crystal; symmetry; case; functional; remark; result
YBi3O4Se2; Amm2, orthorhombic; +0.5% biaxial strain parallel to (001); r2SCAN meta-GGA; -; average volume per atom 18 Å³ per atom
AuInSb2; P4/mmm, tetragonal; -; N12; -; lowest zone-centre optic mode frequency (negative when imaginary) 58.10 cm-1
Co3Ni; Pm-3m, cubic; -; HISS; doubtful: the cell isn't fully relaxed; lowest zone-centre optic mode frequency (negative when imaginary) 221.5 cm-1
MgBiSbF12; P1, triclinic; -1.5% biaxial strain parallel to (001); r2SCAN+rVV10; -; average volume per atom 13 Å³ per atom
Y5SbAs4; Immm; -; r2SCAN meta-GGA; without LO-TO splitting; ω_max(Γ) 217 cm-1
cubic AlP; -; under uniaxial strain of -1% in the [110] direction; PBEsol+D3; -; average volume per atom 20 Å³ per atom
Pt3Au; P-6m2, hexagonal; -; HSE06 hybrid DFT; -; "density of states N(E) averaged over approximately EF ± 0.2 eV 0.820 states/eV per atom; mean Fermi velocity ⟨vF⟩ 5.462 10⁵ m/s"
V2Rh3; Immm, orthorhombic; -; MS-B86bl; -; average volume per atom 14 Å³ per atom
GaAl3PN2As; Pm, monoclinic; -; HSE06 hybrid DFT; -; calculated band gap Eg 0.5 eV
Mn3RuSn8; P422, tetragonal; -; MACE-MPA-0 (machine-learned potential); -; "Hill shear modulus 40.15 GPa; polycrystalline Young's modulus (Hill) 100.2 GPa; highest zone-center phonon frequency of the computed cell 186.4 cm-1; mixing energy relative to MnSn2 and RuSn2 in the I4/mcm structure -16.35 meV/atom; ν_VRH 0.247; longitudinal wave velocity of the polycrystalline aggregate 3.802 km s⁻¹"
TiMo2; Fd-3m; -; HSE06 hybrid DFT; -; calculated band gap Eg 0.0 eV
SbInSe3; P21/m, monoclinic; -; DFT (PBEsol); -; electron effective mass 0.17 m0
KNaPH; P3m1, trigonal; -; HSE06 hybrid DFT; -; "calculated direct gap Eg,dir 2.174 eV; directionally averaged hole effective mass (harmonic mean) 0.976 m0"
TaW3Si8; Pmmm, orthorhombic; -; HSE06 hybrid DFT; -; "density of states N(E) averaged over approximately EF ± 0.4 eV 0.170 states/eV per atom; Hill shear modulus 189.4 GPa; polycrystalline Young's modulus (Hill) 445.4 GPa; ν_VRH 0.176; longitudinal wave velocity of the polycrystalline aggregate 7.036 km s⁻¹; transverse acoustic velocity vT in polycrystalline form 4.413 km s⁻¹"
NbVW2; P4/mmm, tetragonal; -; PBEsol+DMFT; -; "largest long-lived d-shell local moment in the paramagnetic state 0.071 μ_B; maximum equal-time d-shell moment 1.780 μ_B; quasiparticle mass enhancement factor m*/mb 1.075"
ordered Sn0.25Si0.75; R3m, rhombohedral; -; r2SCAN meta-GGA; -; calculated direct gap Eg,dir 0.638 eV